Compound; Space group; System; Functional; Remark; Energy relative to the R-3 order [meV/atom]
Hf₆NO; P3; -; AM05; doubtful: it includes the strain energy of another functional's geometry; 1.779
CdIn₂SiO₆; R3; R3 ordering, 62% unlike pairs; WC; doubtful: it includes the strain energy of another functional's geometry; -7.433
Ti3V3MoCo; R3; -; SG4; doubtful: it includes the strain energy of another functional's geometry; 14.94
WTeO6; P3; -; HSEsol; doubtful: it includes the strain energy of another functional's geometry; -0.896
PdRuF6; P-3; -; r2SCAN meta-GGA; doubtful: it includes the strain energy of another functional's geometry; 81.16